ScPd2In2 (space group P-3m1), (10-10) surface, 11.8 Å film | PBEsol | surface energy 1.50 J/m2